DFT results

When Hf-for-Nb substitution in amorphous Ni60Nb40 (averaged over sites) is calculated with PBEsol on r2SCAN geometries (remark: the same calculation in r2SCAN missed its lab check; a learned potential made the glass; only 2 sites gave a value; sites were chosen for an easy hop of the host's atom), the vacancy-assisted diffusion activation energy measured from the Nb self-diffusion value (difference of migration barriers, less the binding to the vacancy) is -0.46 eV.